Calculated properties

crystal & symmetry & theory & formation energy [eV/atom] \\
\hline
Ge2SnN4 & R3m & SevenNet-0 (machine-learned potential) & 0.09 \\
monoclinic HgMg$_{3}$SSe$_{3}$ & #6 & MACE-MPA-0 (machine-learned potential) & -1.01 \\
Ga4NP2As & P3m1 & DFT-PBEsol & -0.22 \\
Sc5S6 & C2/m & DFT (r2SCAN) & -2.25 \\